{"formula": "Ni2C", "sg": "Cmmm, No. 65", "xc": "r2SCAN", "density [g/cm³]": 7.68, "energy above competing phases [meV/atom]": 358, "cohesive energy [eV/atom]": 5.28, "states at Fermi level [per eV per atom]": 0.36}
{"formula": "WFe4SiB2", "sg": "I4/mcm, No. 140", "xc": "r2SCAN", "density [g/cm³]": 8.84, "energy above competing phases [meV/atom]": 165, "cohesive energy [eV/atom]": 5.60, "states at Fermi level [per eV per atom]": 0.27}
{"formula": "TaB6", "sg": "R-3m", "xc": "r2SCAN", "density [g/cm³]": 7.08, "energy above competing phases [meV/atom]": 76, "cohesive energy [eV/atom]": 6.71, "states at Fermi level [per eV per atom]": 0.08}
{"formula": "Cs7LiGe8", "sg": "Pa-3", "xc": "r2SCAN", "density [g/cm³]": 4.03, "energy above competing phases [meV/atom]": -10, "cohesive energy [eV/atom]": 2.68}
{"formula": "In3SbS4", "sg": "Pnma", "xc": "r2SCAN+rVV10", "density [g/cm³]": 4.83, "energy above competing phases [meV/atom]": 24, "cohesive energy [eV/atom]": 3.52}
{"formula": "NiHfSe4", "sg": "P2, No. 3", "xc": "r2SCAN+rVV10", "density [g/cm³]": 7.09, "energy above competing phases [meV/atom]": 25, "cohesive energy [eV/atom]": 4.65}
{"formula": "Ba3IrO5", "sg": "P4/mbm, No. 127", "xc": "r2SCAN", "density [g/cm³]": 7.54, "energy above competing phases [meV/atom]": 24, "cohesive energy [eV/atom]": 5.32, "states at Fermi level [per eV per atom]": 0.24}
{"formula": "CaIr2O5", "sg": "P4/mmm", "xc": "r2SCAN", "density [g/cm³]": 8.64, "energy above competing phases [meV/atom]": 313, "cohesive energy [eV/atom]": 5.05, "states at Fermi level [per eV per atom]": 0.27}